GeF₃-NH₂ + HF₂⁻ reaction in water (Ge–N cleavage, cluster model of an oxidized Ge nitride surface), with 3 extra explicit water molecules and 1 M etchant, via an associative route by ωB97M-V/C-PCM//B3LYP-D4 (remark: this method missed its lab check; no saddle was found, so a constrained structure stands in for it) => G(TS1) − G(separated reactants) for Ge–O formation at 25 °C 32.7 kJ mol⁻¹
wurtzite GaN, Mn replacing Ga adjacent to F replacing N, charge +2, spin 2, about Cs symmetry, nucleus: Ga with 4 N at 1.94 to 1.97 Å, 3.3 Å from the atom with the most spin by PBEsol on HSE06 geometries (remark: the isotropic part lacks core polarization) => Fermi contact term for ⁶⁹Ga 19.5 MHz, ⁶⁹Ga anisotropic hyperfine parameter b (A∥ = a + 2b) 1.35 MHz
amorphous Ga-Zn mixed oxide with a molar Ga-to-Zn ratio of 2:1, Ga atom (bonded to 5 O; 3.60 Å from the defect) at an O vacancy (charge 0; the missing O was bonded to 3 Ga; nearest metals Ga at 1.5 Å, Ga at 1.9 Å, Ga at 2.2 Å, Ga at 3.1 Å and Zn at 3.4 Å) by r²SCAN (remark: such values missed their lab check; a learned potential made the glass; includes a lasting rearrangement of the glass; the sign means little, as η is near 1) => ⁷¹Ga quadrupole coupling constant (C_Q) 12.9 MHz, asymmetry parameter η of the electric field gradient tensor 0.93
rock-salt NbC (Fm-3m) by r²SCAN + SOC + Boltzmann transport (remark: the same calculation in r2SCAN missed its lab check) => phonon-limited electrical resistivity at 295 K 24.7 μΩ cm, phonon-limited electrical resistivity at 373 K 32.2 μΩ cm
amorphous phase of In-Ga-Zn-O with 1:1:2 cation stoichiometry, In atom (with a share of the trapped electrons; neighbours O at 2.11, 2.12, 2.25 and 2.44 Å; nearest metal Ga at 2.67 Å; 4.56 Å from the defect) at interstitial H (charge -1; as a hydroxyl; nearest metals Zn at 2.5 Å, Zn at 2.6 Å, Zn at 2.6 Å, Zn at 2.6 Å and In at 2.7 Å) by r²SCAN (remark: not checked against measurements; a learned potential made the glass; it may ionize in a larger cell; metals trap two of the electrons, and in HSE06 such forms are almost never as stable as charge +1; includes a lasting rearrangement of the glass; without the cell's charged background, about 0.2 eV higher per unit of positive charge; with the core hole its sign may differ) => initial-state ΔBE(In 1s) vs. the In mean in the defect-free film 0.30 eV, initial-state indium 1s core-electron binding energy minus that of the same atom without the defect 0.21 eV
corundum (Al₂O₃), O vacancy adjacent to Y replacing Al, charge state +1, total spin 1/2, approximate point group C1 by HSE06 => total spin population on the Al atoms 0.48 electrons, total spin population on the O atoms 0.28 electrons, total spin population on the Y atoms 0.24 electrons
InGaZnO₄ (amorphous, quench rate = 270 K/ps), Zn atom (bonded to 4 O; 3.78 Å from the defect) at an O vacancy with one H 4.0 Å away (charge +1; as H on metal; the missing O was bonded to 1 In and 2 Zn; the metals nearest to the vacant site are Zn at 1.8 Å, In at 2.2 Å, Zn at 2.3 Å, In at 2.8 Å and Ga at 3.1 Å) by r²SCAN (remark: not checked against measurements; a learned potential made the glass; includes a lasting rearrangement of the glass; without the cell's charged background, about 0.2 eV higher per unit of positive charge; with the core hole its sign may differ) => initial-state ΔBE(Zn 1s) vs. the Zn mean in the defect-free film 0.26 eV, initial-state zinc 1s core-electron binding energy minus that of the same atom without the defect -0.23 eV
gaseous TiCl4(NCMe), name: (acetonitrile)tetrachlorotitanium by r²SCAN-D4//ωB97X-D3(BJ) (remark: not checked against measurements; the ion may have a lower form) => adiabatic electron affinity for forming the anion as weakly bound fragments 2.49 eV